DFT results

| Formula | Symmetry | System | Functional | Remark | Result |
|---|---|---|---|---|---|
| C₄Hf₃Mg | Pm3̄m, cubic | - | HSE06 | - | lowest optical phonon at the zone centre (negative if imaginary) 123.0 cm⁻¹ |
| O₈SnZn₆ | Fm3̄m, cubic | - | PBEsol | doubtful | mean electronic relative permittivity 5.008; long-wavelength refractive index (mean over directions) 2.238 |
| CuGeSiTa | P4/nmm, tetragonal | - | MS-B86bl | - | density of states within about 0.2 eV of the Fermi level 0.221 states/eV per atom |
| BiLuO₄ | C2/c, monoclinic | in the ScBiO₄ lattice | M06-SX | - | calculated band gap 2.9 eV |
| AlAs₅BGa₃ | R3m, rhombohedral | - | r2SCAN | - | calculated smallest direct gap 0.280 eV |
| CuMoPtTa | Pmmm, orthorhombic | - | optB88-vdW | - | formation energy -0.2 eV per atom |
| YCuOSe | P4/nmm | - | N12 | - | formation energy -1.9 eV per atom |
| P₃SbSi₂Zn₂ | C2, monoclinic | - | SevenNet-l3i5 (machine-learned potential) | - | formation energy -0.2 eV per atom |
| LiInGe2O6 | R3 | - | r2SCAN | - | calculated band gap 2.7 eV |
| MnSe₄SnTl₂ | I4̄2m, tetragonal | in the Tl₂MnSnTe₄ lattice | r2SCAN | doubtful: the result may have an error that comes from the set-up or the analysis | largest spin moment on one atom 4.537 μB |
| BeGeN2 | I-42d | - | PBEsol | - | elastic Debye temperature 846.0 K |
| Al₂GaInN₂Sb₂ | Pm, monoclinic | - | r2SCAN | - | mean distance from the N site to its 4 nearest neighbours 2.052 Å |
| MgSe | R3m, rhombohedral | +1.6% [11̄00] uniaxial strain | PBEsol | without LO-TO splitting | highest zone-center phonon 305 cm⁻¹ |
| CaF₆Te | Fm3̄m, cubic | - | HSE06 | - | calculated band gap 5.8 eV |
| Ge₅SiSn₄ | R3m, rhombohedral | at p = 1 GPa | PBEsol | - | density of states within about 0.2 eV of the Fermi level 0.118 states/eV per atom |
| AlBN₂ | Pmc2₁, orthorhombic | (100) in-plane biaxial strain of -3.6% | r2SCAN | - | volume 8 Å³ per atom |